{"formula": "CaZrSb2", "sg": "R-3m", "xc": "LDA", "formation energy per atom [eV/atom]": -0.88}
{"formula": "ordered Hg0.25Zn0.75S0.5Se0.5", "sg": "Amm2", "case": "(010) biaxial strain, ε = -1%", "xc": "WC", "mean atomic volume [Å^3/atom]": 22.6}
{"formula": "Li2NbBiO6", "sg": "R-3", "xc": "PBE0@PBE", "calculated band gap [eV]": 3.53}
{"formula": "InAlO3", "sg": "Cm", "xc": "HSE06@PBE", "calculated band gap [eV]": 3.64}
{"formula": "zincblende tantalum carbide", "xc": "WC+SOC", "DOS within ~0.2 eV of E_F [states/eV per atom]": 0.377, "average band velocity magnitude at E_F [10⁵ m/s]": 6.650}
{"formula": "MoRe3S4Te4", "sg": "R3m", "xc": "r2SCAN", "DOS within ~0.4 eV of E_F [states/eV per atom]": 0.252}
{"formula": "Ba2ZrTiO6", "sg": "P4/mmm", "xc": "PBEsol", "remark": "doubtful", "hole conductivity effective mass (directional harmonic mean) [m0]": 1.176}
{"formula": "Sc4CdSnC2", "sg": "P-6m2", "xc": "SevenNet-l3i5 (machine-learned potential)", "compression modulus [GPa]": 81}